{"compound": "Sb2InSn", "space_group": "P4/mmm", "system": "-1% biaxial strain in the (001) plane", "method": "r2SCAN+D3(BJ)", "remark": "doubtful", "energy relative to the unstrained structure [meV atom⁻¹]": 2.712}
{"compound": "tetragonal Cd5SeTe4", "space_group": "I-4m2", "method": "LDA", "CBM effective mass [mₑ]": 0.04}
{"compound": "orthorhombic Ti2VMoS8", "space_group": "Pmm2", "method": "r2SCAN+rVV10", "cell volume per atom [Å3/atom]": 19}
{"compound": "FeSi", "space_group": "Pm-3m", "system": "-1.5% uniaxial strain along [001], other dimensions held", "method": "r²SCAN", "average nearest-neighbor distance [angstrom]": 2.349, "shortest Si–neighbor distance in the first coordination shell [angstrom]": 2.349, "maximum first-shell bond length around silicon [angstrom]": 2.349}
{"compound": "cubic CsRbNaYCl6", "space_group": "F-43m", "system": "(001) plane strained biaxially by -2.4%", "method": "r²SCAN", "remark": "doubtful", "orientationally averaged effective hole mass (harmonic average) [mₑ]": 1.651}
{"compound": "orthorhombic BeSe2", "space_group": "Pnnm", "system": "2 GPa", "method": "PBEsol", "a [angstrom]": 4.811, "b [angstrom]": 5.831, "c lattice constant [angstrom]": 3.594, "theoretical density [g cm⁻³]": 5.500, "average nearest-neighbor distance [angstrom]": 2.393, "shortest Be–X distance (X any atom) [angstrom]": 2.399}
{"compound": "rhombohedral Cs3Rb2CuBiSb", "space_group": "R3m", "method": "PBEsol", "CBM effective mass [mₑ]": 0.17}
{"compound": "SnGe2O6", "space_group": "P-31m", "method": "rigid-ion Morse (force field)", "lowest optical-branch frequency at the BZ center (negative for an imaginary mode) [cm⁻¹]": 188.2}